DFT results

compound  symmetry  system  theory  remark  result
Ni6Zn2Ge  P-62m  -  HSE06  -  density of electronic states g(E) within roughly 0.4 eV on either side of the Fermi level 0.443 states/eV per atom
Co1 Ni6 Ru5  Immm  -  PBEsol+DMFT  -  largest persistent d-electron local moment in the paramagnet 0.877 μ_B; maximum equal-time d-shell moment 1.673 μ_B; mass enhancement m*/m 1.597
TiHf6Zr2  Amm2  -  PET-OMAD-S (machine-learned potential)  -  formation energy from the elements 0.0 eV atom⁻¹
Al1 Cl3  R-3  2D sheet, 4 layers  rVV10  doubtful: the result may have an error that comes from the set-up or the analysis  conduction-band effective mass 0.72 m_0
Au4 Mg3 Zn1  P4/mmm  (110) slab, 4.6 Å film  HSE06  -  workfunction 4.1 eV
SrCrMn2F8  Cmmm  (100) surface, 3.5 Å film  AM05  not the ground state; doubtful: it includes the strain energy of another functional's geometry  γ_surf 0.5 J/m²
Ba1 Ca3 Se4  P4/mmm  v_{Ba}⁰ center, 32-atom cell, from the pure elements  r²SCAN+D3(BJ)-ATM  doubtful: it includes the strain energy of another functional's geometry  formation energy 7.3 eV
LiNbO3-type LiTaO3  -  Ni_{Li} center, 1 in 8  r2SCAN  doubtful: the moment doesn't fit the electron count, so bands are partly filled on this k-mesh  total spin moment ms of the cell 1.106 μ_B; maximum site-projected spin moment 1.404 μ_B
MoFe4Rh  F-43m  -  r2SCAN  doubtful  V/N 13 A^3/atom
Bi1 La2 O8 Sb1  C2  -  HSE06  -  V/N 14 A^3/atom
Bi1 La1 O6 Pb1 Sn1  R3  -  mBJ  -  conduction-band effective mass 1.03 m_0
Al1 Ga3 In2 N6  R3  O_{N} center (site 4 of 4), 1 in 12  PBEsol  -  substitutional energy -1.3 eV